compound, system, method, remark, lowest segregation energy relative to an interstitial site in bulk NiSi2 (negative = favored) [eV]
interstitial H at the Σ3 (111)[1-10] symmetric tilt grain boundary in fluorite NiSi2, one solute per 0.88 nm² of boundary area, RPBE, not checked against measurements, -1.37
interstitial O at the metastable form of the coincidence interface of Si-terminated NiSi2(111) with N-terminated TiN(111), "solute coverage 1 atom per 0.88 nm², 7:12 coincidence cell, 10.9° rotation, TiN strained -2.8% and -2.8%", DFT-r2SCAN, "not checked against measurements; an idealized interface, with no sites tried inside the TiN; the clean interface may be only metastable", -1.59